DFT results

rVV10 predicts that C₄H₉PO₄S in #7 (ε_[001] = +2%, uniaxial) has a mh* (harmonic average over directions) of 1.865 m0, a total energy per atom referenced to zero strain of 0.103 meV per atom and a uniaxial normal stress (compression negative) of 0.278 GPa. SevenNet-l3i5 (machine-learned potential) gives Al2CsAgO4 in P-6m2 a lowest q = 0 optical phonon frequency ν_opt (minus sign if imaginary) of -63.27 cm-1. HSE06 predicts that Zn₄AlGaO₇ in #194 has a theoretical bandgap of 3.04 eV. rev-vdW-DF2 predicts that TaPt2Se3Te3 in P3m1 has an E_form of -0.37 eV atom⁻¹. PBEsol predicts that GeSeO in #144 has a volume of 20.7 A^3/atom. r²SCAN gives Ti₇CoCu₈ in #25 (ε_[001] = +3%, uniaxial) a mean density of states in a window of roughly ±0.4 eV centred on EF of 0.612 states/eV per atom, a total energy per atom referenced to zero strain of 3.230 meV per atom and a uniaxial normal stress (compression negative) of 2.605 GPa. rev-vdW-DF2 predicts that GaAlSe3 in Cmc21 (+2% uniaxial strain along [001], other dimensions held) has a mh* (harmonic average over directions) of 0.664 m0, a total energy per atom referenced to zero strain of 3.257 meV per atom and a uniaxial normal stress (compression negative) of 2.266 GPa. PBEsol gives Ti₆RhCu in #139 a volume of 15.3 A^3/atom. HSE06 predicts that V₂MoTe₆ in #12 (remark: doubtful) has a mean density of states in a window of roughly ±0.2 eV centred on EF of 0.217 states/eV per atom. SevenNet-0 (machine-learned potential) gives BaHgPb in #194 a G_VRH of 9.35 GPa, an E_Hill of 25.06 GPa, a C11 of 42.05 GPa, a C12 of 25.78 GPa, a C13 of 18.76 GPa and a C33 of 30.54 GPa. G0W0+BSE gives Ga2F3 in C2/m a median energy of optical excitations of 6.170 eV. SevenNet-l3i5 (machine-learned potential) gives DyCu₂Si₂ in #139 (ε_[001] = -1%, uniaxial) a volume of 15.7 A^3/atom. PET-MAD-S 1.6 (machine-learned potential) predicts that V₂PdAuS₄ in #149 has a G_VRH of 51.80 GPa, an E_Hill of 135.2 GPa, a maximum zone-centre vibrational frequency of the computational cell of 495.8 cm-1, an energy relative to the P3̄m1 ordering of -2.890 meV per atom, a Poisson's ratio νH in the Hill approximation of 0.305 and a speed of sound (longitudinal, polycrystalline) of 5.231 km/s. SevenNet-0 (machine-learned potential) gives Cs2Ca2AsSb in P4mm (remark: doubtful: it relaxed to a cell whose proportions differ from the given one's by over 8%; without LO-TO splitting) a maximum zone-center phonon frequency (no LO-TO splitting) of 168 cm-1. HSEsol gives LaCu in P63/mmc a mean density of states in a window of roughly ±0.2 eV centred on EF of 0.939 states/eV per atom. HSE06 gives CaLa₂O₄ in #227 (remark: doubtful: it includes the strain energy of another functional's geometry) an E_form of -3.30 eV atom⁻¹. LDA+SOC gives Mn₂Pd₂Ni₃ in #12 a mean density of states in a window of roughly ±0.2 eV centred on EF of 1.228 states/eV per atom, a max. atomic spin moment ms of 3.296 μB and a magnitude of the largest atomic orbital magnetic moment of 0.046 μB. PBEsol predicts that WCu₄ in #87 has an E_form of 0.37 eV atom⁻¹. r2SCAN+D3(BJ) predicts that C₆H₄BCl₃N₂Te in #12 (at the lattice parameters of C₆H₄BCl₃N₂Se) has a theoretical Eg^dir of 1.460 eV. HSE06 predicts that Mg2PbZnTe4 in Pm has a theoretical bandgap of 1.27 eV. EAM (force field) gives W₄Pd in #69 a bulk modulus K of 269 GPa. B1WC predicts that Pb₄SSe₂Te in #10 (1.5 GPa) has a theoretical Eg^dir of 0.665 eV. r²SCAN gives Ga₇N₃P₃As in #44 an E_form of -0.35 eV atom⁻¹. PBEsol gives HfZr in #187 ((0001)-plane biaxial strain: +1%) a volume of 22.3 A^3/atom. HSE06+D3(BJ) predicts that GaAlS3 in Cmc21 has a theoretical Eg^dir of 3.678 eV and a median energy of optical excitations of 7.574 eV. r²SCAN predicts that B₆NP₅ in #25 has a volume of 10.7 A^3/atom. rSCAN gives CsLaGe2O6 in P4/mmm (remark: doubtful: it includes the strain energy of another functional's geometry) an E_form of -2.18 eV atom⁻¹. PBEsol predicts that Ba₂ErNbO₆ in #225 has an E_form of -3.16 eV atom⁻¹. PET-MAD-S 1.6+D3(BJ) (machine-learned potential) predicts that C52H46O4 in P-1 (remark: doubtful: the cell isn't fully relaxed) has a lowest q = 0 optical phonon frequency ν_opt (minus sign if imaginary) of 34.18 cm-1. HSE06 gives Co₂InGe in #225 a mean density of states in a window of roughly ±0.2 eV centred on EF of 0.291 states/eV per atom, a DOS spin polarization near EF of -35.53 % and a max. atomic spin moment ms of 1.166 μB. r²SCAN predicts that SrAgGe₃ in #107 has a lowest q = 0 optical phonon frequency ν_opt (minus sign if imaginary) of 72.30 cm-1. r²SCAN predicts that Ba₃TiO₅ in #215 has a G_VRH of 22.30 GPa, an E_Hill of 60.88 GPa, a C11 of 97.21 GPa, a C12 of 64.02 GPa and a C44 of 27.18 GPa.